Simulation summary

Q: What does optB86b-vdW on r2SCAN geometries give for Zn migration by the vacancy mechanism in VN (space group P-6m2) (on N's site, paired with a vacancy of N, rich limits set by the pure elements or spontaneous vacancies, ignoring other compounds) (remark: the same calculation in r2SCAN missed its lab check; an upper bound; a structure wasn't relaxed in its final electronic state; diffusion in real samples may be far faster)?
A: The activation energy of diffusion with equilibrium vacancies (V-rich) is 3.51 eV and the activation energy of diffusion with equilibrium vacancies (N-rich) is 6.25 eV.

Q: What does optB86b-vdW on r2SCAN geometries give for Be migration by the vacancy mechanism in TiC (space group Fm-3m) (on C's site, paired with a vacancy of C, rich limits set by the pure elements or spontaneous vacancies, ignoring other compounds) (remark: the same calculation in r2SCAN missed its lab check; diffusion in real samples may be far faster)?
A: The activation energy of diffusion with equilibrium vacancies (Ti-rich) is 2.00 eV and the activation energy of diffusion with equilibrium vacancies (C-rich) is 2.86 eV.

Q: What does PBEsol on r2SCAN geometries give for cadmium diffusing by the vacancy mechanism in OsAl (space group Pm3̄m, no. 221) (Al sublattice, paired with V_Al, rich limits at the elemental references or the onset of spontaneous vacancy formation, other compounds not considered) (remark: the same calculation in r2SCAN missed its lab check; an upper bound; diffusion in real samples may be far faster)?
A: The activation energy of diffusion with equilibrium vacancies (Os-rich) is 5.61 eV and the activation energy of diffusion with equilibrium vacancies (Al-rich) is 6.32 eV.

Task: estimate the r²SCAN result for aluminum diffusing by the vacancy mechanism in TaN (tantalum(III) nitride) (space group P6̄2m, no. 189) (Ta sublattice, paired with V_Ta, rich limits at the elemental references or the onset of spontaneous vacancy formation, other compounds not considered) (remark: this method missed its lab check; may not be converged with the cell's size; diffusion in real samples may be far faster).
Answer: activation energy of diffusion with equilibrium vacancies (Ta-rich) 6.83 eV and activation energy of diffusion with equilibrium vacancies (N-rich) 4.13 eV

Task: estimate the RPBE on r2SCAN geometries result for gallium diffusing by the vacancy mechanism in ZrB₂ (zirconium boride) (space group P6/mmm, no. 191) (Zr sublattice, paired with V_Zr, rich limits at the elemental references or the onset of spontaneous vacancy formation, other compounds not considered) (remark: the same calculation in r2SCAN missed its lab check; may not be converged with the cell's size; diffusion in real samples may be far faster).
Answer: activation energy of diffusion with equilibrium vacancies (Zr-rich) 9.20 eV and activation energy of diffusion with equilibrium vacancies (B-rich) 6.22 eV

Q: What does PBEsol on r2SCAN geometries give for iron diffusing by the vacancy mechanism in AuAl₂ (gold dialuminide) (space group Fm3̄m, no. 225) (Al sublattice, paired with V_Al, rich limits at the elemental references or the onset of spontaneous vacancy formation, other compounds not considered) (remark: the same calculation in r2SCAN missed its lab check; a lower path may be missing; diffusion in real samples may be far faster)?
A: The activation energy of diffusion with equilibrium vacancies (Au-rich) is 2.06 eV and the activation energy of diffusion with equilibrium vacancies (Al-rich) is 2.74 eV.

Task: estimate the r²SCAN result for gallium diffusing by the vacancy mechanism in MoN (molybdenum mononitride) (space group Pnma, no. 62) (on the Mo site, paired with a V_Mo, axes b < c < a, rich limits from the pure elements or spontaneous vacancy formation, competing phases ignored) (remark: this method missed its lab check; the perfect host can distort, which makes this less sure; a structure wasn't relaxed in its final electronic state; diffusion in real samples may be far faster).
Answer: activation energy of diffusion with equilibrium vacancies (Mo-rich) 3.43 eV and activation energy of diffusion with equilibrium vacancies (N-rich) 2.40 eV

Task: estimate the optB86b-vdW on r2SCAN geometries result for Pt migration by the vacancy mechanism in RuSi (space group Pm-3m) (on Si's site, paired with a vacancy of Si, rich limits set by the pure elements or spontaneous vacancies, ignoring other compounds) (remark: the same calculation in r2SCAN missed its lab check; an upper bound; diffusion in real samples may be far faster).
Answer: activation energy of diffusion with equilibrium vacancies (Ru-rich) 2.41 eV and activation energy of diffusion with equilibrium vacancies (Si-rich) 3.01 eV

Q: What does PBEsol on r2SCAN geometries give for bismuth diffusing by the vacancy mechanism in Ru₂Al₃ (space group I4/mmm, no. 139) (Bi_Ru + V_Ru start, lowest-energy pair with Bi on the Al site, rich limits from the elemental phases or spontaneous vacancy formation, competing phases ignored) (remark: the same calculation in r2SCAN missed its lab check; an upper bound; diffusion in real samples may be far faster)?
A: The activation energy of diffusion with equilibrium vacancies (Ru-rich) is 5.27 eV and the activation energy of diffusion with equilibrium vacancies (Al-rich) is 3.59 eV.

Q: What does optB86b-vdW on r2SCAN geometries give for rhenium diffusing by the vacancy mechanism in ZrC (zirconium(IV) carbide) (space group Fm3̄m, no. 225) (Zr sublattice, paired with V_Zr, rich limits at the elemental references or the onset of spontaneous vacancy formation, other compounds not considered) (remark: the same calculation in r2SCAN missed its lab check; a lower path may be missing; diffusion in real samples may be far faster)?
A: The activation energy of diffusion with equilibrium vacancies (Zr-rich) is 11.64 eV and the activation energy of diffusion with equilibrium vacancies (C-rich) is 10.45 eV.

Q: What does optB86b-vdW on r2SCAN geometries give for gold diffusing by the vacancy mechanism in MoC (molybdenum monocarbide) (space group P6̄m2, no. 187) (C sublattice, paired with V_C, rich limits at the elemental references or the onset of spontaneous vacancy formation, other compounds not considered) (remark: the same calculation in r2SCAN missed its lab check; an upper bound; diffusion in real samples may be far faster)?
A: The activation energy of diffusion with equilibrium vacancies (Mo-rich) is 3.86 eV and the activation energy of diffusion with equilibrium vacancies (C-rich) is 4.31 eV.

Q: What does PBEsol on r2SCAN geometries give for Al migration by the vacancy mechanism in RhSi (space group Pnma) (on Si's site, paired with a vacancy of Si, axes b < a < c, rich limits set by the pure elements or spontaneous vacancies, ignoring other compounds) (remark: the same calculation in r2SCAN missed its lab check; diffusion in real samples may be far faster)?
A: The activation energy of diffusion with equilibrium vacancies (Rh-rich) is 2.39 eV and the activation energy of diffusion with equilibrium vacancies (Si-rich) is 4.16 eV.